Calculated properties

Ti5Ru6Al(001) surface in #71, t_film = 19.3 Å by HSE => density of states within about 0.2 eV of the Fermi level 0.256 states/eV per atom
Zr2SnS6 in #164 by HSE06+D3 => lattice constant a 3.657 Å, lattice constant c 18.09 Å
HfPtGe in #62, neutral Ge-site vacancy (V_{Ge}), 24 atoms per supercell by HSE => calculated gap between filled and empty levels 0.000 eV
InGa3Te2S2 in #6 by r2SCAN+D3(BJ) => volume 27.1 Å³/atom
RuCu5 in #12, neutral interstitial C atom (C_{i}), 30 atoms per supercell by r²SCAN => largest shift of a host atom 0.167 Å
ZrSnS3Se in #31 by mBEEF => calculated widest gap near the Fermi level 0.488 eV, calculated gap between filled and empty levels 0.488 eV
Ca2LaZn2Ga2(11-20) surface in #166, t_film = 8.8 Å by r²SCAN => mean distance to the nearest neighbour 2.745 Å, distance between the film's outermost nuclei 6.740 Å, shortest distance between two atoms 2.463 Å
Y2Sc3InN6 in #25, neutral Y-site vacancy (V_{Y}) (site 1 of 2), pure-element reservoirs, 24-atom supercell by GGA-PBEsol (remark: doubtful) => formation energy 9.29 eV